Relaxed structures from a DFT study of the ligand transfer F* + SiBr4 → Br* + SiFBr3, which hands Br to a top Zn atom (originally bonded to 5 F) on ZnF2(110)

They can include metastable forms and reference structures, such as a clean host or a free molecule. Learned potentials proposed many of the starting structures, and made any amorphous part.

A slab (Br4F96SiZn48), relaxed in r2SCAN+rVV10 with the first 40 atoms held:
149
Lattice="13.2354 0 0 6.6177 12.4841 0 0 0 27.5" pbc="T T F"
F 0.038 0 6
F 6.654 0 6
F 6.655 3.121 6
F 13.273 3.121 6
F 6.655 6.242 6
F 13.272 6.242 6
F 6.656 9.364 6
F 13.272 9.363 6
F 4.474 1.561 6.997
F 11.092 1.561 6.997
F 4.474 4.682 6.997
F 11.091 4.682 6.997
F 4.474 7.803 6.997
F 11.091 7.803 6.997
F 11.091 10.924 6.997
F 17.709 10.924 6.997
Zn 6.56 1.561 7.133
Zn 13.178 1.561 7.133
Zn 6.56 4.682 7.133
Zn 13.178 4.682 7.133
Zn 6.56 7.803 7.133
Zn 13.178 7.803 7.133
Zn 6.56 10.924 7.133
Zn 13.178 10.924 7.133
F 2.024 1.561 7.246
F 8.642 1.561 7.245
F 8.642 4.682 7.246
F 15.259 4.682 7.246
F 8.642 7.803 7.246
F 15.259 7.803 7.245
F 8.642 10.924 7.246
F 15.259 10.924 7.246
Zn 3.267 0 7.311
Zn 9.885 0 7.311
Zn 3.267 3.121 7.311
Zn 9.884 3.121 7.311
Zn 9.884 6.242 7.311
Zn 16.502 6.242 7.311
Zn 9.884 9.363 7.311
Zn 16.502 9.363 7.311
F 6.457 0 8.558
F 13.075 0.001 8.558
F 6.461 3.122 8.559
F 13.077 3.122 8.557
F 6.46 6.243 8.56
F 13.078 6.243 8.557
F 6.46 9.363 8.559
F 13.078 9.364 8.557
F 3.414 0 9.262
F 10.032 0.001 9.262
F 3.413 3.118 9.264
F 10.025 3.144 9.268
F 3.412 6.243 9.263
F 10.021 6.242 9.282
F 10.025 9.341 9.268
F 16.648 9.367 9.264
F 1.327 1.559 10.428
F 7.939 1.558 10.426
F 14.563 4.679 10.428
F 14.563 7.807 10.427
F 7.939 10.928 10.427
F 14.562 10.926 10.428
Zn 9.929 1.568 10.539
F 7.942 4.685 10.451
Zn 13.24 6.243 10.55
F 7.942 7.8 10.451
Zn 9.929 10.917 10.539
Zn 0.002 0.002 10.558
Zn 6.62 -0.001 10.557
Zn 3.313 1.558 10.559
Zn 6.625 3.121 10.555
Zn 13.239 3.12 10.553
Zn 3.313 4.68 10.554
Zn 9.93 4.701 10.606
Zn 6.62 6.243 10.558
Zn 9.93 7.784 10.606
Zn 16.548 7.805 10.554
Zn 6.625 9.364 10.555
Zn 13.239 9.365 10.553
Zn 16.548 10.927 10.559
F 5.3 1.559 10.685
F 11.917 1.561 10.679
F 5.299 4.679 10.68
F 11.921 4.682 10.69
F 5.299 7.806 10.68
F 11.921 7.803 10.69
F 11.917 10.924 10.679
F 18.535 10.926 10.686
F 9.826 0.007 11.846
F 9.818 3.103 11.845
F 16.453 6.243 11.848
F 9.818 9.382 11.845
F 9.825 12.478 11.846
F 3.216 3.121 11.852
F 9.831 6.243 11.929
F 16.452 9.364 11.852
F 13.44 6.243 12.541
F 0.167 0.006 12.561
F 6.779 3.115 12.557
F 13.422 3.103 12.551
F 6.761 6.242 12.558
F 6.779 9.37 12.557
F 13.423 9.381 12.551
F 13.405 12.48 12.56
Zn 3.346 0 13.797
Zn 9.962 0.001 13.796
Zn 3.369 3.122 13.802
Zn 9.987 3.113 13.794
F 11.246 4.649 13.775
Zn 3.357 6.242 13.797
F 11.246 7.836 13.775
Zn 9.988 9.371 13.794
Zn 16.606 9.364 13.802
F 11.221 1.548 13.881
F 4.599 1.552 13.86
F 4.605 4.688 13.88
Zn 13.307 4.673 13.944
Zn 9.999 6.242 13.946
F 4.606 7.798 13.878
Zn 13.307 7.812 13.944
F 11.222 10.936 13.878
F 17.835 10.934 13.862
Zn 6.68 1.552 13.972
Zn 13.302 1.562 13.996
Zn 6.692 4.676 13.972
Zn 6.692 7.81 13.971
Zn 6.681 10.934 13.972
Zn 13.302 10.922 13.995
F 2.153 1.567 14.134
F 8.765 1.561 14.131
F 8.765 4.646 14.114
F 15.391 4.678 14.121
F 8.765 7.839 14.114
F 15.391 7.807 14.122
F 8.766 10.924 14.131
F 15.388 10.917 14.134
F 6.6 0.001 15.127
F 13.222 -0.001 15.129
F 6.541 3.11 15.112
F 13.199 3.134 15.117
F 6.619 6.243 15.11
F 13.218 6.242 15.085
F 6.538 9.376 15.111
F 13.2 9.351 15.117
Br 10.711 6.242 16.557
Br 7.795 4.44 17.631
Br 7.804 8.063 17.623
Si 8.955 6.249 17.966
Br 9.841 6.251 19.97

A slab (Br4F96SiZn48), relaxed in r2SCAN+rVV10 with the first 40 atoms held:
149
Lattice="13.2354 0 0 6.6177 12.4841 0 0 0 27.5" pbc="T T F"
F 0.038 0 6
F 6.654 0 6
F 6.655 3.121 6
F 13.273 3.121 6
F 6.655 6.242 6
F 13.272 6.242 6
F 6.656 9.364 6
F 13.272 9.363 6
F 4.474 1.561 6.997
F 11.092 1.561 6.997
F 4.474 4.682 6.997
F 11.091 4.682 6.997
F 4.474 7.803 6.997
F 11.091 7.803 6.997
F 11.091 10.924 6.997
F 17.709 10.924 6.997
Zn 6.56 1.561 7.133
Zn 13.178 1.561 7.133
Zn 6.56 4.682 7.133
Zn 13.178 4.682 7.133
Zn 6.56 7.803 7.133
Zn 13.178 7.803 7.133
Zn 6.56 10.924 7.133
Zn 13.178 10.924 7.133
F 2.024 1.561 7.246
F 8.642 1.561 7.245
F 8.642 4.682 7.246
F 15.259 4.682 7.246
F 8.642 7.803 7.246
F 15.259 7.803 7.245
F 8.642 10.924 7.246
F 15.259 10.924 7.246
Zn 3.267 0 7.311
Zn 9.885 0 7.311
Zn 3.267 3.121 7.311
Zn 9.884 3.121 7.311
Zn 9.884 6.242 7.311
Zn 16.502 6.242 7.311
Zn 9.884 9.363 7.311
Zn 16.502 9.363 7.311
F 6.462 -0.001 8.558
F 13.08 -0.001 8.559
F 6.463 3.123 8.559
F 13.079 3.123 8.558
F 6.464 6.243 8.56
F 13.08 6.242 8.558
F 6.464 9.362 8.561
F 13.08 9.363 8.559
F 3.41 3.124 9.261
F 10.025 3.137 9.262
F 3.407 6.241 9.263
F 10.016 6.257 9.278
F 10.016 9.348 9.278
F 16.642 9.365 9.263
F 10.024 12.468 9.263
F 16.646 12.482 9.261
F 1.323 1.563 10.43
F 7.941 1.558 10.43
F 14.561 4.68 10.436
F 14.561 7.803 10.435
F 14.561 10.926 10.437
Zn 3.312 1.559 10.537
Zn 9.93 1.562 10.537
F 7.938 4.682 10.452
F 7.941 7.803 10.468
F 7.939 10.923 10.451
Zn 0.004 0.002 10.558
Zn 6.619 0 10.557
Zn 6.621 3.119 10.558
Zn 13.237 3.121 10.557
Zn 3.312 4.682 10.557
Zn 9.928 4.7 10.574
Zn 6.619 6.242 10.557
Zn 13.236 6.242 10.554
Zn 9.929 7.803 10.62
Zn 16.546 7.803 10.553
Zn 6.619 9.363 10.557
Zn 13.236 9.364 10.555
Zn 9.928 10.906 10.574
Zn 16.547 10.924 10.558
F 5.299 1.559 10.671
F 11.917 1.562 10.673
F 5.297 4.678 10.675
F 11.919 4.681 10.683
F 5.295 7.803 10.67
F 11.92 7.802 10.687
F 11.918 10.924 10.682
F 18.532 10.927 10.676
F 3.213 0.014 11.832
F 9.836 0.003 11.847
F 3.218 3.119 11.847
F 9.831 3.107 11.831
F 9.84 6.23 11.9
F 16.458 6.244 11.853
F 9.841 9.375 11.9
F 16.458 9.362 11.853
F 0.142 0.013 12.56
F 6.788 0.006 12.56
F 6.76 3.106 12.56
F 13.405 3.113 12.56
F 6.74 6.241 12.557
F 13.42 6.234 12.551
F 6.738 9.366 12.559
F 13.419 9.373 12.552
Zn 3.353 0.02 13.775
Zn 3.36 3.128 13.796
Zn 9.97 3.101 13.774
F 11.231 4.639 13.845
Zn 3.353 6.244 13.802
F 11.243 7.802 13.791
Zn 16.591 9.361 13.802
F 11.23 10.966 13.85
Zn 16.595 12.477 13.796
F 4.602 1.57 13.882
F 11.219 1.55 13.881
F 4.6 4.688 13.887
Zn 9.987 6.235 13.89
F 4.598 7.802 13.913
Zn 9.987 9.37 13.889
F 17.837 10.919 13.889
Zn 6.681 1.559 13.996
Zn 13.299 1.564 13.994
Zn 6.682 4.674 13.972
Zn 13.302 4.676 13.968
Zn 6.683 7.803 13.967
Zn 13.295 7.803 13.96
Zn 6.684 10.931 13.974
Zn 13.302 10.929 13.969
F 8.765 1.546 14.126
F 2.148 1.576 14.128
F 8.75 4.64 14.053
F 15.386 4.682 14.125
F 8.748 7.802 14.085
F 15.382 7.803 14.118
F 15.386 10.922 14.125
F 8.751 10.966 14.052
F 13.209 0.001 15.129
F 6.584 3.122 15.13
F 13.203 3.128 15.131
F 6.612 6.237 15.118
F 13.224 6.241 15.109
F 6.613 9.367 15.121
F 13.221 9.364 15.11
F 13.207 12.478 15.131
Br 10.365 6.007 16.601
Br 10.338 9.605 16.604
Si 9.62 7.799 17.686
Br 7.468 7.785 17.849
Br 10.587 7.803 19.642

A slab (Br4F96SiZn48), relaxed in r2SCAN+rVV10 with the first 40 atoms held:
149
Lattice="13.2354 0 0 6.6177 12.4841 0 0 0 27.5" pbc="T T F"
F 0.038 0 6
F 6.654 0 6
F 6.655 3.121 6
F 13.273 3.121 6
F 6.655 6.242 6
F 13.272 6.242 6
F 6.656 9.364 6
F 13.272 9.363 6
F 4.474 1.561 6.997
F 11.092 1.561 6.997
F 4.474 4.682 6.997
F 11.091 4.682 6.997
F 4.474 7.803 6.997
F 11.091 7.803 6.997
F 11.091 10.924 6.997
F 17.709 10.924 6.997
Zn 6.56 1.561 7.133
Zn 13.178 1.561 7.133
Zn 6.56 4.682 7.133
Zn 13.178 4.682 7.133
Zn 6.56 7.803 7.133
Zn 13.178 7.803 7.133
Zn 6.56 10.924 7.133
Zn 13.178 10.924 7.133
F 2.024 1.561 7.246
F 8.642 1.561 7.245
F 8.642 4.682 7.246
F 15.259 4.682 7.246
F 8.642 7.803 7.246
F 15.259 7.803 7.245
F 8.642 10.924 7.246
F 15.259 10.924 7.246
Zn 3.267 0 7.311
Zn 9.885 0 7.311
Zn 3.267 3.121 7.311
Zn 9.884 3.121 7.311
Zn 9.884 6.242 7.311
Zn 16.502 6.242 7.311
Zn 9.884 9.363 7.311
Zn 16.502 9.363 7.311
F 13.075 0.002 8.557
F 6.458 3.119 8.557
F 13.085 3.126 8.564
F 6.457 6.242 8.558
F 13.088 6.243 8.573
F 6.459 9.365 8.559
F 13.086 9.359 8.564
F 13.075 12.48 8.555
F 3.402 3.124 9.262
F 10.04 3.123 9.26
F 3.402 6.243 9.265
F 10.036 6.252 9.263
F 10.031 9.368 9.271
F 16.633 9.358 9.265
F 10.028 12.474 9.267
F 16.647 12.48 9.262
F 1.321 1.561 10.436
F 7.943 1.558 10.418
F 7.941 4.681 10.42
F 7.937 7.801 10.437
F 7.936 10.925 10.449
F 14.561 10.924 10.437
Zn 6.617 0.002 10.548
Zn 9.929 1.555 10.548
Zn 9.932 4.681 10.546
F 14.557 4.697 10.467
F 14.559 7.79 10.469
Zn -0.001 0.001 10.552
Zn 3.313 1.56 10.552
Zn 6.627 3.123 10.558
Zn 13.243 3.123 10.563
Zn 3.315 4.687 10.554
Zn 6.624 6.241 10.559
Zn 13.237 6.242 10.595
Zn 9.929 7.811 10.575
Zn 16.549 7.802 10.561
Zn 6.621 9.361 10.559
Zn 13.238 9.361 10.56
Zn 9.927 10.922 10.592
Zn 16.547 10.92 10.555
F 5.304 1.568 10.678
F 11.915 1.567 10.679
F 5.302 4.68 10.679
F 11.923 4.687 10.7
F 5.298 7.798 10.674
F 11.924 7.795 10.702
F 11.923 10.922 10.691
F 18.531 10.921 10.671
F 3.216 0.024 11.849
F 3.214 3.133 11.837
F 9.8 3.108 11.833
F 9.806 6.225 11.832
F 16.467 6.246 11.86
F 9.806 9.358 11.866
F 16.465 9.364 11.857
F 16.458 12.479 11.85
F 6.813 0.028 12.546
F 6.809 3.139 12.563
F 13.418 3.116 12.563
F 6.765 6.232 12.567
F 6.738 9.342 12.563
F 13.447 9.363 12.558
F 6.736 12.481 12.555
F 13.406 6.237 12.654
F 11.24 4.622 13.723
F 11.245 7.818 13.691
F 11.245 10.932 13.742
Zn 3.388 0.02 13.815
F 4.625 1.606 13.825
Zn 3.358 3.137 13.785
Zn 9.959 3.1 13.781
Zn 10.047 6.222 13.775
Zn 3.37 6.251 13.809
Zn 9.973 9.37 13.85
Zn 16.589 9.365 13.806
Zn 16.607 12.476 13.799
F 11.221 1.548 13.874
F 4.606 4.69 13.898
F 4.603 7.812 13.925
F 17.846 10.911 13.913
Zn 13.299 10.966 13.93
Zn 13.314 1.521 13.969
Zn 6.684 1.584 13.981
Zn 13.296 4.635 14.012
Zn 6.707 4.691 13.997
Zn 6.707 7.793 13.992
Zn 13.287 7.854 14.011
Zn 6.693 10.905 13.977
F 8.748 10.947 13.99
F 8.768 1.545 14.134
F 2.157 1.585 14.092
F 15.379 4.695 14.115
F 8.789 7.736 14.084
F 15.374 7.808 14.116
F 15.389 10.934 14.125
F 8.806 4.683 14.156
F 6.557 0.019 15.113
F 6.618 3.134 15.136
F 13.208 3.052 15.128
F 6.598 6.243 15.142
F 6.675 9.353 15.138
F 13.196 9.451 15.12
F 6.629 12.457 15.135
Br 12.967 6.248 15.847
F 10.241 12.31 16.013
Br 10.096 9.266 16.568
Si 10.306 11.347 17.294
Br 12.22 11.623 18.247
Br 8.61 11.854 18.535

A slab (Br4F96SiZn48), relaxed in r2SCAN+rVV10 with the first 40 atoms held:
149
Lattice="13.2354 0 0 6.6177 12.4841 0 0 0 27.5" pbc="T T F"
F 0.038 0 6
F 6.654 0 6
F 6.655 3.121 6
F 13.273 3.121 6
F 6.655 6.242 6
F 13.272 6.242 6
F 6.656 9.364 6
F 13.272 9.363 6
F 4.474 1.561 6.997
F 11.092 1.561 6.997
F 4.474 4.682 6.997
F 11.091 4.682 6.997
F 4.474 7.803 6.997
F 11.091 7.803 6.997
F 11.091 10.924 6.997
F 17.709 10.924 6.997
Zn 6.56 1.561 7.133
Zn 13.178 1.561 7.133
Zn 6.56 4.682 7.133
Zn 13.178 4.682 7.133
Zn 6.56 7.803 7.133
Zn 13.178 7.803 7.133
Zn 6.56 10.924 7.133
Zn 13.178 10.924 7.133
F 2.024 1.561 7.246
F 8.642 1.561 7.245
F 8.642 4.682 7.246
F 15.259 4.682 7.246
F 8.642 7.803 7.246
F 15.259 7.803 7.245
F 8.642 10.924 7.246
F 15.259 10.924 7.246
Zn 3.267 0 7.311
Zn 9.885 0 7.311
Zn 3.267 3.121 7.311
Zn 9.884 3.121 7.311
Zn 9.884 6.242 7.311
Zn 16.502 6.242 7.311
Zn 9.884 9.363 7.311
Zn 16.502 9.363 7.311
F 13.058 0.004 8.554
F 6.456 3.123 8.558
F 13.09 3.125 8.556
F 6.447 6.242 8.557
F 13.093 6.243 8.561
F 6.456 9.362 8.559
F 13.091 9.359 8.557
F 13.058 12.479 8.552
F 3.424 0 9.264
F 3.401 3.127 9.266
F 10.047 3.14 9.26
F 3.405 6.243 9.267
F 10.037 6.251 9.278
F 10.037 9.352 9.272
F 16.633 9.354 9.268
F 16.662 12.471 9.259
F 1.325 1.549 10.41
F 7.931 1.545 10.387
F 7.944 4.692 10.42
F 7.94 7.789 10.436
F 7.925 10.938 10.418
F 14.564 10.935 10.413
Zn 6.605 0.002 10.546
Zn 13.223 0 10.55
Zn 9.922 1.551 10.521
Zn 13.252 3.114 10.543
F 14.561 4.702 10.467
F 14.563 7.786 10.469
Zn 13.248 9.37 10.542
Zn 3.314 1.567 10.559
Zn 6.642 3.126 10.558
Zn 3.321 4.689 10.556
Zn 9.939 4.692 10.592
Zn 6.627 6.24 10.558
Zn 13.237 6.243 10.567
Zn 9.936 7.799 10.618
Zn 16.556 7.799 10.563
Zn 6.636 9.357 10.557
Zn 9.92 10.928 10.564
Zn 16.547 10.913 10.561
F 5.304 1.58 10.693
F 11.912 1.571 10.683
F 5.306 4.679 10.689
F 11.94 4.682 10.683
F 5.302 7.798 10.684
F 11.94 7.801 10.687
F 11.919 10.918 10.695
F 18.531 10.908 10.687
F 3.215 0.027 11.845
F 3.202 3.144 11.849
F 9.713 3.072 11.801
F 9.718 9.395 11.835
F 16.454 12.475 11.844
F 9.837 6.228 11.892
F 16.469 6.245 11.872
F 16.452 9.352 11.868
F 6.808 0.032 12.545
F 13.501 3.064 12.532
F 13.521 9.412 12.531
F 6.834 3.153 12.567
F 6.767 6.23 12.575
F 6.771 9.326 12.563
F 6.735 12.474 12.554
F 13.432 6.241 12.655
F 11.281 4.486 13.426
F 11.284 7.971 13.426
Zn 9.926 3.082 13.746
F 11.248 10.937 13.742
Zn 3.407 0.035 13.808
F 4.626 1.632 13.822
Zn 3.328 3.155 13.798
Zn 3.391 6.249 13.819
Zn 16.556 9.344 13.818
Zn 9.937 9.386 13.814
Zn 16.625 12.461 13.79
F 11.224 1.541 13.864
Zn 13.264 4.598 13.903
F 4.594 4.677 13.934
Zn 10.269 6.226 13.869
Zn 13.254 7.884 13.913
F 17.845 10.884 13.904
Zn 13.298 10.967 13.936
Zn 13.312 1.515 13.975
Zn 6.684 1.586 13.975
Zn 6.767 4.698 14.001
F 4.589 7.822 13.951
Zn 6.765 7.78 13.986
Zn 6.69 10.9 13.969
F 8.747 10.977 13.995
F 8.767 1.515 14.128
F 2.159 1.592 14.118
F 8.875 7.7 14.124
F 15.391 10.926 14.144
F 8.899 4.709 14.199
F 15.334 4.737 14.159
F 15.33 7.764 14.164
F 6.542 0.019 15.113
F 6.669 3.139 15.131
F 13.213 3.087 15.103
F 6.597 6.242 15.141
F 6.719 9.34 15.125
F 13.213 9.411 15.1
F 6.606 12.452 15.134
Br 12.277 6.233 15.642
F 10.26 12.354 16.011
Br 10.054 9.319 16.57
Si 10.302 11.393 17.293
Br 12.217 11.639 18.257
Br 8.617 11.947 18.533

A slab (BrF95Zn48), relaxed in r2SCAN+rVV10 with the first 40 atoms held:
144
Lattice="13.2354 0 0 6.6177 12.4841 0 0 0 27.5" pbc="T T F"
F 0.038 0 6
F 6.654 0 6
F 6.655 3.121 6
F 13.273 3.121 6
F 6.655 6.242 6
F 13.272 6.242 6
F 6.656 9.364 6
F 13.272 9.363 6
F 4.474 1.561 6.997
F 11.092 1.561 6.997
F 4.474 4.682 6.997
F 11.091 4.682 6.997
F 4.474 7.803 6.997
F 11.091 7.803 6.997
F 11.091 10.924 6.997
F 17.709 10.924 6.997
Zn 6.56 1.561 7.133
Zn 13.178 1.561 7.133
Zn 6.56 4.682 7.133
Zn 13.178 4.682 7.133
Zn 6.56 7.803 7.133
Zn 13.178 7.803 7.133
Zn 6.56 10.924 7.133
Zn 13.178 10.924 7.133
F 2.024 1.561 7.246
F 8.642 1.561 7.245
F 8.642 4.682 7.246
F 15.259 4.682 7.246
F 8.642 7.803 7.246
F 15.259 7.803 7.245
F 8.642 10.924 7.246
F 15.259 10.924 7.246
Zn 3.267 0 7.311
Zn 9.885 0 7.311
Zn 3.267 3.121 7.311
Zn 9.884 3.121 7.311
Zn 9.884 6.242 7.311
Zn 16.502 6.242 7.311
Zn 9.884 9.363 7.311
Zn 16.502 9.363 7.311
F 13.055 0.006 8.554
F 6.455 3.123 8.559
F 13.09 3.125 8.557
F 6.446 6.242 8.558
F 13.092 6.243 8.56
F 6.455 9.362 8.559
F 13.09 9.36 8.557
F 13.055 12.479 8.554
F 3.431 0.014 9.259
F 3.402 3.13 9.268
F 10.047 3.142 9.262
F 3.408 6.242 9.269
F 10.039 6.243 9.281
F 10.047 9.343 9.262
F 16.637 9.355 9.269
F 16.666 12.471 9.259
F 1.329 1.548 10.408
F 7.928 1.543 10.388
F 7.945 4.695 10.425
F 7.945 7.79 10.425
F 7.928 10.941 10.388
F 14.564 10.937 10.408
Zn 9.921 1.552 10.521
Zn 13.252 3.113 10.543
F 14.564 4.699 10.468
F 14.564 7.785 10.467
Zn 13.251 9.371 10.544
Zn 9.921 10.933 10.521
Zn 6.607 0.001 10.551
Zn 13.224 0 10.551
Zn 3.314 1.572 10.565
Zn 6.643 3.126 10.559
Zn 3.323 4.687 10.564
Zn 9.939 4.695 10.609
Zn 6.627 6.242 10.56
Zn 13.24 6.243 10.564
Zn 9.939 7.79 10.609
Zn 16.558 7.798 10.564
Zn 6.643 9.359 10.559
Zn 16.549 10.913 10.564
F 5.301 1.579 10.697
F 11.914 1.567 10.69
F 5.307 4.681 10.694
F 11.94 4.684 10.683
F 5.307 7.804 10.694
F 11.94 7.801 10.683
F 11.914 10.918 10.691
F 18.536 10.906 10.696
F 3.21 0.008 11.841
F 9.703 3.073 11.801
F 9.704 9.412 11.801
F 16.445 12.476 11.841
F 3.207 3.134 11.864
F 9.835 6.243 11.911
F 16.469 6.242 11.871
F 16.442 9.35 11.864
F 13.511 3.06 12.529
F 13.511 9.425 12.53
F 6.783 0.021 12.552
F 6.824 3.148 12.566
F 6.784 6.242 12.576
F 13.43 6.242 12.648
F 6.823 9.336 12.566
F 6.783 12.464 12.552
F 11.278 4.485 13.413
F 11.278 7.999 13.415
Zn 9.92 3.091 13.748
Zn 9.92 9.393 13.748
Zn 3.391 0.022 13.791
F 11.221 1.547 13.834
Zn 3.319 3.144 13.818
Zn 3.394 6.242 13.82
Zn 16.554 9.34 13.818
F 11.221 10.937 13.835
Zn 16.626 12.462 13.792
F 4.608 1.603 13.863
Zn 13.254 4.602 13.901
F 4.591 4.667 13.929
Zn 10.272 6.242 13.898
F 4.591 7.818 13.929
Zn 13.254 7.881 13.902
F 17.844 10.881 13.863
Zn 13.301 1.518 13.97
Zn 6.685 1.583 13.984
Zn 6.766 4.699 13.998
Zn 6.766 7.784 13.998
Zn 6.684 10.901 13.984
Zn 13.301 10.965 13.97
F 8.769 1.519 14.121
F 2.159 1.559 14.147
F 15.395 10.925 14.148
F 8.768 10.966 14.118
F 8.899 4.726 14.194
F 15.331 4.728 14.153
F 8.898 7.758 14.193
F 15.332 7.756 14.154
F 6.552 0.024 15.119
F 6.67 3.142 15.123
F 13.218 3.09 15.094
F 6.596 6.242 15.134
F 6.672 9.341 15.123
F 13.22 9.393 15.095
F 19.789 12.459 15.119
Br 12.25 6.241 15.625
